Computed values

With DFT-HSE06, we obtain for CuAlS2 in P1 a median of the energy distribution of optical transitions of 7.389 eV. Calculations on RbAgC2 in P42/mmc (on the lattice of CsAgC2) with DFT-r2SCAN yield a median of the energy distribution of optical transitions of 6.190 eV. Calculations on AlB2N2P in P3m1 with DFT-PBEsol yield a median of the energy distribution of optical transitions of 7.302 eV. Calculations on Cu2B2S3Se in Pc (+1.5% uniaxial strain along [100]) with DFT-r2SCAN yield a median of the energy distribution of optical transitions of 5.631 eV, a strain energy of 1.700 meV/atom and a tension-positive uniaxial stress of 2.535 GPa. Calculations on Al2SSeTe in P1 (P1 order with 52% unlike pairs) with r²SCAN50 yield a median of the energy distribution of optical transitions of 8.847 eV. With DFT-r2SCAN, we obtain for MgAl2SnO6 in P-3m1 (at 6 GPa) a median of the energy distribution of optical transitions of 11.22 eV. Calculations on SnGe2SiS8 in P-4 (on the lattice of SnGe2SiSe8) with DFT-r2SCAN yield a median of the energy distribution of optical transitions of 5.922 eV. Calculations on Na2CdBr4 in Cmmm (-1.5% uniaxial strain along [001]) with DFT-r2SCAN yield a median of the energy distribution of optical transitions of 8.855 eV, a strain energy of 0.774 meV/atom and a tension-positive uniaxial stress of -0.515 GPa. With mBJ, we obtain for perovskite SrBiO3 (+3% biaxial strain in the (010) plane) a median of the energy distribution of optical transitions of 4.121 eV. With DFT-r2SCAN, we obtain for BaLi4Sb2 in R-3m (+6.75% shear strain between [0001] and [11-20]) a median of the energy distribution of optical transitions of 3.687 eV, a strain energy of 6.782 meV/atom and a shearing stress (τ) of 1.266 GPa. Calculations on reidite (zirconium orthosilicate) (at 16 GPa) with MS-PBEl yield a median of the energy distribution of optical transitions of 10.15 eV. Calculations on KBaP in F-43m with DFT-r2SCAN yield a median of the energy distribution of optical transitions of 3.869 eV. Calculations on Mg2HgZnS4 in Cm (+3% biaxial strain in the (010) plane) with DFT (LDA) yield a median of the energy distribution of optical transitions of 5.660 eV, a strain energy of 12.74 meV/atom and an average in-plane stress (tensile positive) of 3.208 GPa. Calculations on CuAlSe2 in Cm (on the lattice of CuAlS2) with DFT-r2SCAN yield a median of the energy distribution of optical transitions of 5.863 eV. With DFT-PBEsol, we obtain for MgK2SiTeSe3 in Cm (on the lattice of MgTl2SiTeSe3) a median of the energy distribution of optical transitions of 5.361 eV. Calculations on PbSnO3 in R-3c with r²SCAN+rVV10 yield a median of the energy distribution of optical transitions of 6.752 eV and an energy relative to the Fd-3m phase of -125.9 meV/atom.